DFT results

The etch step *Al + *OH + HCl(g) → *Al-Cl + H2O(g) (HCl turning OH into H2O; once the site has reacted with 1 HCl) on Al$_2$O$_3$(0001) (α phase, bare surface) (1.37 nm² surface cell) was studied in RPBE//r²SCAN+rVV10 (remark: not checked against measurements; a barrierless path may exist; the barrier may be largely the molecule's release from another site), where its activation barrier (from the adsorbed state) equals 0.48 eV, its transition-state energy (relative to the separated reactants) equals 0.04 eV, its reverse barrier (from the adsorbed products) equals 0.85 eV and its overall barrier (largest rise from any state to a later one, desorption included) equals 0.64 eV.

The reaction P=O + H2O → P(OH)-OH of one molecule with one P=O bond in borophosphosilicate glass with three B and two P to 14 Si (modelled as Si28B6P4O75) (at the bond with the lowest transition state found) was studied in rev-vdW-DF2 on r²SCAN+rVV10 geometries (remark: barely checked against measurements; the glass is a bond-switching model; probably about 0.2 eV too low, to judge by coupled cluster on molecules; a higher saddle may lie on the way), where its activation barrier (from the molecule's lowest state beside the bond) equals 0.48 eV.

Within r²SCAN+rVV10, the etch step CH3Cl(g) → CH3 (on 1 O) + Cl (on 2 Zn) (CH3Cl breaking its C-Cl bond) on adsorbate-free wurtzite-type ZnO(10$\bar{1}$0) (1.34 nm² surface cell) (remark: not checked against measurements) is found to have an activation barrier (from the adsorbed state) of 1.19 eV, a transition-state energy (relative to the separated reactants) of 0.41 eV and a reverse barrier of 2.04 eV.

Within RPBE//r²SCAN+rVV10, the reaction C4H10N* → C4H9N + H* at a full inhibitor layer of butylamine (bound by BuNH2 → C4H10N* + ½ H2; 5.9 per nm²) on bare Mo(110) (1.54 nm² cell) (remark: r2SCAN+rVV10 missed its lab check on layers' densities and losses; a lower path may exist) is found to have an activation barrier of 1.12 eV.